First-principles data

At the PBEsol on HSE06 geometries level, an Al atom occupying a Si lattice site complexed with a Zr atom occupying a Si lattice site in alpha-quartz SiO2 (space group P3_221) (charge 0, spin 1/2, about C1 symmetry, nucleus: Al with 4 O at 1.69 to 1.80 Å, part of the defect, 1.8 Å from the atom with the most spin) (remark: HSE06, which gave the structure, may spread the hole too far; the isotropic part lacks core polarization) shows an isotropic hyperfine parameter a for ²⁷Al of -24.9 MHz and a ²⁷Al anisotropic hyperfine constant b (A∥ = a + 2b) of 0.56 MHz.
At the RPBE//rev-vdW-DF2 level, TaI adsorbed on Al-terminated Al3Ta(110) precovered with 9.3 C per nm² (A = 1.4 nm²) (remark: the same calculation in rev-vdW-DF2 missed its lab check on clean surfaces; the surface itself rearranges; the layer rearranges into a lower form than its reference; the layer has a lower arrangement that the search missed; the search may have missed a lower arrangement of the layer; may include a further rebuilding of the surface) shows a reaction energy of formation from solid tantalum, gaseous HI and gaseous H2 of -2.03 eV and an adsorption energy penalty vs. the clean surface (positive = weaker binding) of -1.97 eV.